Simulation summary

Calculations on B1 In3 P4 (space group No. 115) with r²SCAN (remark: doubtful) yield a phonon thermal conductivity along the c-axis at 300 K of 5.524 W/mK.
With PET-MAD-S 1.6 (machine-learned potential), we obtain for Al1 In2 N4 Sc1 (space group No. 65) a formation energy from the elements of -0.8 eV per atom.
Calculations on Sn2PtS3Se3 (space group P3m1) with rVV10 (remark: without LO-TO splitting) yield a maximum zone-center phonon frequency (no LO-TO splitting) of 301 cm^-1.
Calculations on TaNbO2I6 (space group Cm) with r²SCAN+D3(BJ) yield a Γ-point frequency of the computational cell's topmost phonon branch of 393.9 cm^-1.
Calculations on MgSnF6 (space group Fm-3m) with PBEsol+D3(BJ)-ATM yield a Voigt-Reuss-Hill Poisson ratio ν_VRH of 0.290, a longitudinal sound velocity vl (polycrystalline) of 6.112 km/s, a polycrystalline transverse sound velocity of 3.322 km/s and a Debye temperature from elastic wave velocities of 444.2 K.
With r²SCAN, we obtain for Ag1 Bi1 Br2 Cl4 Fr2 (space group No. 139) (remark: doubtful: the cell and its end members may not have kept one structure) a mixing energy relative to Fr2AgBiCl6 and Fr2AgBiBr6 in the Fm-3m structure of 4.748 meV/atom.
Calculations on La4Zn4Ge2InSn (space group Imm2) with GGA-PBEsol yield a mean In–neighbor distance (3 nearest neighbors) of 2.528 Å.
Calculations on Ca1 O6 Sr1 Ti2 (space group No. 146) with r²SCAN+D3(BJ)-ATM yield a volume of 13 Å3/atom.